Computed values

Within DFT-r2SCAN, orthorhombic YFeSi2 in Cmcm, orthorhombic is found to have a frequency of the softest optical mode at the Brillouin-zone center of 86 cm^-1 and a frequency of the highest optical mode at q = 0 neglecting LO–TO splitting of 448 cm^-1. Within DFT-r2SCAN, Co2Pd5PbSeS in I4mm is found to have a frequency of the softest optical mode at the Brillouin-zone center of 29 cm^-1 and a frequency of the highest optical mode at q = 0 neglecting LO–TO splitting of 296 cm^-1. Within r²SCAN+rVV10, tetragonal Si3O4N2H2 in I-42m, tetragonal is found to have a frequency of the softest optical mode at the Brillouin-zone center of 116 cm^-1 and a highest zone-centre vibrational frequency including the LO shift of 3522 cm^-1. tetragonal Fe5Si3 in I4/mcm, tetragonal was studied in DFT-r2SCAN, where its frequency of the softest optical mode at the Brillouin-zone center equals 137 cm^-1 and its frequency of the highest optical mode at q = 0 neglecting LO–TO splitting equals 624 cm^-1. orthorhombic Ba2NiPdNH in Pmmm, orthorhombic was studied in DFT-r2SCAN, where its frequency of the softest optical mode at the Brillouin-zone center equals 64 cm^-1 and its frequency of the highest optical mode at q = 0 neglecting LO–TO splitting equals 955 cm^-1.